Computed values

compound	space group	theory	remark	result
Cu1 Sr6 Zn1	Amm2, No. 38	DFT-r2SCAN	-	plasma frequency 1.99 eV; rms Fermi velocity 2.67 ×10⁵ m/s; resistivity times mean free path 36.8 ×10⁻¹⁶ Ω m²; lowest plasma frequency 1.72 eV; highest plasma frequency 2.26 eV; resistivity times mean free path along best axis 28.3 ×10⁻¹⁶ Ω m²
Ba2 Bi1 Ge3 Mg4	P4̄m2, No. 115	DFT-r2SCAN	-	states at Fermi level with spin-orbit coupling 0.16 per eV per atom
Ag2 In1 Y8	C2/m, No. 12	DFT-r2SCAN	-	states at the Fermi level per eV per atom of its element (Y 4d) 0.61; states at the Fermi level per eV per atom of its element (Ag 4d) 0.041; states at the Fermi level per eV per atom of its element (In 5s) 0.019; states at the Fermi level per eV per atom of its element (In 5p) 0.20
Co1 N1 Ta3	P1̄, No. 2	DFT-r2SCAN	-	energy of formation -0.7 eV/atom
Rh1 Ru2 Ta1	P4/mmm, No. 123	DFT-r2SCAN	-	interband ε2 (3 eV) 32; interband ε2 (5 eV) 13
Rh5 Ta4	I4/mmm, No. 139	DFT-r2SCAN	-	resistivity times mean free path along worst axis 19.4 ×10⁻¹⁶ Ω m²
Ca1 In4 Pd1	Cmcm, No. 63	DFT-r2SCAN	metallic, and in good metals electrons carry most of the heat	electronic thermal conductivity by Wiedemann Franz at 300 K 46 W/(m K); bulk over shear modulus 2.25; longitudinal sound speed 3.70 km/s; transverse sound speed 1.96 km/s; mean sound speed 2.19 km/s; Debye temperature 227 K; minimum lattice thermal conductivity 0.51 W/(m K)
Fe1 O24 P6 Ti3	R3, No. 146	r²SCAN+U	-	net moment 0.2 μB/atom
Al1 Au3 La3 Mg2	Amm2, No. 38	DFT-r2SCAN	-	nearest neighbours (Au–Al) 2.70 Å; nearest neighbours (Mg–Au) 2.82 Å; nearest neighbours (La–Au) 3.13 Å
Se1 Te1 Y1	Immm, No. 71	r²SCAN+rVV10	-	states at the Fermi level 0.17 per eV per atom
Cr1 Cu1 Fe1 O4	P4₁22, No. 91	r²SCAN+U	-	volume 10 Å³/atom
In1 O6 Sc1 Te1	P3̄1c, No. 163	DFT-r2SCAN	-	electrons per atom (filled shells, Sc 3d) 1.1; band centre from the valence band top (filled shells, Sc 3d) -2.54 eV; electrons per atom (filled shells, In 5s) 0.5; band centre from the valence band top (filled shells, In 5s) -5.06 eV; electrons per atom (filled shells, In 5p) 0.7; band centre from the valence band top (filled shells, In 5p) -3.53 eV
Al1 Au4 Ba2 In2	I4/mmm, No. 139	DFT-r2SCAN	-	electrons per atom (filled shells, In 5p) 2.3; band centre from the Fermi level (filled shells, In 5p) -2.94 eV; electrons per atom (filled shells, Al 3p) 2.7; band centre from the Fermi level (filled shells, Al 3p) -3.21 eV
Ag1 Ir1 La3	P1̄, No. 2	DFT-r2SCAN	-	states at the Fermi level per eV per atom of its element (La 5d) 1.03; states at the Fermi level per eV per atom of its element (La 4f) 0.10; states at the Fermi level per eV per atom of its element (Ir 5d) 0.18; states at the Fermi level per eV per atom of its element (Ag 4d) 0.054
Au1 Ga3 Hf4	Pmm2, No. 25	DFT-r2SCAN	-	mean Bader basin volume (Hf) 15.7 Å³; mean Bader basin volume (Au) 26.1 Å³; mean Bader basin volume (Ga) 20.9 Å³
Cl6 K2 Pa1	C2/m, No. 12	r²SCAN+rVV10	-	nearest neighbours (Pa–Cl) 2.64 Å; nearest neighbours (K–Cl) 3.11 Å